Calculated properties

Calculations on one Ti atom on a free-standing octahedral (1T) ZrS2 monolayer missing one S atom from the upper face and a nearest S atom from the lower face (activated state for permeation through the membrane) with r²SCAN+rVV10 (remark: the spin state depends on the k-mesh) yield a Hirshfeld spin moment of Ti of 1.57 μ_B and a total spin moment of the cell of 2 μ_B.